Task: estimate the GGA-PBEsol result for GaNbC2 (P63mc) (on the lattice of GaVC2).
Answer: mean nearest-neighbour distance 1.965 Å and mean Nb-site bond distance (CN = 4) 1.983 Å

Task: estimate the GGA-PBE result for TlPI₄ (Cmmm, orthorhombic) (remark: doubtful: the gap is so narrow that the bands may be crossed or inverted).
Answer: theoretical E_gap 0.12 eV

Q: What does GGA-PBEsol give for Ga₃Sb₂As (P3m1, trigonal) (under biaxial strain of +1.5% in the (0001) plane)?
A: The relative change in the (0001) interplanar spacing is -0.779 %.

Q: What does GGA-PBEsol give for Mg2MoN2Br (P-6m2)?
A: The ρ is 5.063 g/cm3, the mean nearest-neighbour distance is 2.207 Å, the a is 3.115 Å, the unit cell dimension c is 9.856 Å and the mean Br-site bond distance (CN = 2) is 2.509 Å.

Task: estimate the r2SCAN+rVV10 result for AlB₇N₈ (Imm2, orthorhombic) (remark: doubtful: it includes the strain energy of another functional's geometry).
Answer: E_f -1.17 eV atom⁻¹

Q: What does HSE06@PBE give for W₃MoO₁₂ (P4, tetragonal)?
A: The theoretical minimum vertical band gap is 2.055 eV.

Task: estimate the HSE06@PBE result for MgCdSSe (P3m1, trigonal) (under biaxial strain of +2.4% in the (101̄0) plane).
Answer: theoretical minimum vertical band gap 1.939 eV

Task: estimate the LDA result for GaBAsSb (R3m, rhombohedral) (keeping the InBAsSb lattice).
Answer: electronic density of states near the Fermi level (within about 0.2 eV) 0.402 states/eV per atom and avg. Fermi velocity v_F 7.624 10⁵ m/s